Crystal  Symmetry  System  Functional  Remark  Result
trigonal TiPd7Cu4 (10-10) surface  P-3m1  11.1 Å film  DFT (LDA)  doubtful: the cell's symmetry or starting geometry may have kept it from a lower structure  N(E) within ~0.2 eV of EF 0.533 states/eV per atom
rhombohedral Ba4Zn2In  R-3m  -  DFT-PBEsol  without LO-TO splitting  top zone-centre optical mode 103 1/cm
orthorhombic GaAl5As6  Pmm2  neutral Al-site vacancy (VAl) (site 3 of 3), 24-atom cell, from the pure elements  DFT-PBEsol  doubtful  energy of formation 3.77 eV
CdIn5Al6N12  Amm2  close pair  DFT-r2SCAN  -  computed max. energy gap near EF 1.043 eV; computed occupied-unoccupied gap 0.000 eV
tetragonal TiMoSn  I4/mmm  neutral Mo on the Ti site (MoTi), 30-atom cell, from the pure elements  DFT (LDA)  doubtful: it includes the strain energy of another functional's geometry  energy of formation 0.98 eV
tetragonal ScFe2Al4  I4/mmm  neutral Sc on the Al site (ScAl), 28-atom cell  DFT-HSE06  -  N(E) within ~0.4 eV of EF 0.357 states/eV per atom; spin polarization near the Fermi level -11.07 %; total magnetic moment per cell 17.28 μ_B; highest spin magnetic moment among all atomic sites 2.776 μ_B
triclinic InGa2BNP3  P1  -  DFT-r2SCAN  -  ΔHf -0.27 eV per atom
tetragonal Y2Ru3CoSi4  P-4m2  Ir on the Co site (IrCo), 1 in 4  DFT-r2SCAN  -  cell length a 4.097 Å; lattice constant c 9.637 Å; avg. dopant–NN distance (4 neighbors) 2.404 Å; ΔV_atom/V_atom 0.660 %
FeOs3In12  Amm2  -  DFT-r2SCAN  -  hole effective mass (harmonic mean over directions) 0.747 m0; median optical transition energy 2.830 eV; mixing enthalpy with respect to P42/mnm OsIn3 and P42/mnm FeIn3 2.688 meV per atom
Sn4Sb2TeSe  Fmm2  neutral Te-on-Sn antisite (next to 2 Sb, 2 Se and 2 Te), 32-atom cell, from the pure elements  DFT-PBEsol  -  energy of formation 0.41 eV
Sc2Mn2CSi2  I4/mmm  -  DFT-PBEsol  -  magnetization M 0.15 μ_B/atom
monoclinic Sn4SiGe3  Pm  neutral Ge-site vacancy (VGe) (next to 1 Si and 3 Sn), 32-atom cell, from the pure elements  DFT-HSE06  doubtful: it includes the strain energy of another functional's geometry  energy of formation 1.19 eV
Sr4IrRuO8  Cmmm  -  MACE-MPA-0 (machine-learned potential)  -  ΔHf -2.15 eV per atom
orthorhombic FeZn2 (001) surface  Cmcm  12.6 Å film  DFT-PBEsol  -  computed energy gap 0.00 eV
Sc2AsSe  R-3m  (11-20) surface, 9.5 Å film  DFT-HSE06  doubtful: it includes the strain energy of another functional's geometry  surface energy per unit area 1.17 J/m²
cubic Mg2AuAg  Fm-3m  Pd on the Au site (PdAu), 1 in 16  DFT-r2SCAN  doubtful  ΔE_sub -0.13 eV
cubic Cs2KIrF6 (110) surface  Fm-3m  9.6 Å film  HISS  -  CBM depth below vacuum 1.52 eV
rhombohedral YRhAl4Ge2 (11-20) surface  R-3m  10.2 Å film  DFT (LDA)  -  E_vac − EF 4.37 eV
tetragonal Mo2RuCu  P4mm  Mn on the Mo site (MnMo) (next to 2 Cu, 8 Mo and 4 Ru), 1 in 16  DFT-PBEsol  -  cell length a 3.152 Å; lattice constant c 5.577 Å; avg. dopant–NN distance (14 neighbors) 2.805 Å; ΔV_atom/V_atom -0.762 %
cubic NbMoCr4  F-43m  neutral Cr-site vacancy (VCr), 24-atom cell  DFT-r2SCAN  -  average outward displacement of the defect's nearest neighbors -0.095 Å; maximum host-atom displacement Δr_max 0.101 Å
trigonal Ga3AlP4  P3m1  -  DFT-r2SCAN  -  cell length a 3.848 Å; lattice constant c 25.37 Å
Sr5Si4  -  (010)-oriented film, about 7 Å thick, with Ba for the outermost Sr  DFT-r2SCAN  -  E_vac − EF 2.79 eV
AuIn2  Fm-3m  Y substituting for In, 1 in 16  DFT-PBEsol  doubtful  ΔE_sub -0.97 eV
monoclinic TaNb3Ru  Cm  -  DFT-r2SCAN  -  D_calc 10.97 g/cm³; average nearest-neighbour interatomic distance 2.753 Å; average distance from Nb to its 8 nearest neighbors 2.811 Å; average distance from Ta to its 8 nearest neighbors 2.806 Å